r2SCAN meta-GGA run on rhombohedral Bi6TeO12 (R-3) finished: dimensionless Fröhlich coupling strength for electrons = 2.70, binding energy of the electron polaron = 147 meV, electron-polaron mass m_pol = 2.3 m_e, Fröhlich polaron coupling constant for holes = 3.32, polaronic binding energy of a hole = 183 meV, average LO phonon energy = 53 meV
r2SCAN + spin-orbit coupling run on Li3Ba2TaN4 (C2/c), electrons finished: S (300 K, doping 1e+18 cm⁻³) = -633 μV K⁻¹, S (300 K, doping 1e+19 cm⁻³) = -435 μV K⁻¹, S (300 K, doping 1e+20 cm⁻³) = -242 μV K⁻¹, S (300 K, doping 1e+21 cm⁻³) = -80 μV K⁻¹
HSE06 + spin-orbit coupling run on BaAuScSe3 (P21/m), holes finished: S (300 K, doping 1e+18 cm⁻³) = 440 μV K⁻¹, S (300 K, doping 1e+19 cm⁻³) = 248 μV K⁻¹, S (300 K, doping 1e+20 cm⁻³) = 95 μV K⁻¹, S (300 K, doping 1e+21 cm⁻³) = 13 μV K⁻¹
r2SCAN+U and HSE06 run on trigonal LaCoIrO6 (P312) (remark: signs depend on the cell's orientation) finished: piezoelectric coefficient d14 = -10.7 pC/N, piezoelectric coefficient d22 = -2.7 pC/N
r2SCAN meta-GGA run on La2Te4O11 (C2/c) finished: high-frequency dielectric constant = 4.24, ε_ionic = 16.7, refractive index = 2.06, birefringence δ = 0.259, below-gap reflectance = 0.120, αe = 33.9 Å³ per formula unit
r2SCAN meta-GGA run on monoclinic NaTiO(AsO4) (P21/c) finished: root mean square displacement (RMSD) of As along the crystallographic a axis at 298 K = 0.066 angstrom, root mean square displacement (RMSD) of As along the crystallographic b axis at 298 K = 0.063 angstrom, square root of the c-axis mean-square displacement (MSD) of As at 298 K = 0.071 angstrom, root mean square displacement (RMSD) of O along the crystallographic a axis at 298 K = 0.090 angstrom, root mean square displacement (RMSD) of O along the crystallographic b axis at 298 K = 0.090 angstrom, square root of the c-axis mean-square displacement (MSD) of O at 298 K = 0.094 angstrom
r2SCAN meta-GGA run on orthorhombic SrCa(CO3)2 (Pmc21) (remark: signs depend on the cell's orientation) finished: piezoelectric coefficient d15 = 6.5 pC/N, piezoelectric coefficient d24 = 3.2 pC/N, piezoelectric coefficient d31 = 2.9 pC/N, piezoelectric coefficient d32 = 2.9 pC/N, piezoelectric coefficient d33 = -4.7 pC/N
DFT (PBEsol) run on tetragonal MnGaGe (P4/nmm) finished: bulk resistivity at room temperature = 88.0 uOhm cm
r2SCAN meta-GGA run on tetragonal AgMg2GaS4 (I-42m) (remark: signs depend on the cell's orientation) finished: piezoelectric tensor component e14 = -0.26 C/m2, piezoelectric tensor component e36 = -0.22 C/m2
r2SCAN meta-GGA run on rhombohedral YAg3F6 (R-3c) (remark: has imaginary modes) finished: maximum imaginary frequency in the phonon spectrum (given as negative) = -36 cm^-1, phonon cut-off frequency ν_max = 490 cm^-1
r2SCAN+U and HSE06 run on orthorhombic CaMn2O4 (Pbcm) finished: high-frequency dielectric constant = 4.81, ε_ionic = 10.1, refractive index = 2.19, birefringence δ = 0.120, below-gap reflectance = 0.140, αe = 10.2 Å³ per formula unit; vs observed: refractive index 2.42 (marokite, single crystal, at 589 nm, greatest principal value, approximate value)
r2SCAN meta-GGA run on Mo, 600 K finished: 50% thermal conductivity accumulation frequency = 148 cm^-1, 90% thermal conductivity accumulation frequency = 212 cm^-1
r2SCAN+U run on rhombohedral SrFeF6 (R-3m) finished: theoretical E_gap = 0.00 eV
HSE06 + spin-orbit coupling run on tetragonal NaMgAs (P4/nmm) finished: undoped conductivity σ divided by scattering time τ at 900 K = 0.00018 ×10¹⁸ per Ω m s
r2SCAN meta-GGA run on FeB-type LaSi finished: average linear TEC at T = 1000 K = 10.7 10⁻⁶/K, average linear TEC at T = 1300 K = 10.8 10⁻⁶/K
r2SCAN+rVV10 run on tetragonal AgAlGeSe4 (I-4) finished: average on-site harmonic force constant for silver = 54 N/m, average on-site harmonic force constant for aluminum = 172 N/m, average on-site harmonic force constant for germanium = 209 N/m, average on-site harmonic force constant for selenium = 133 N/m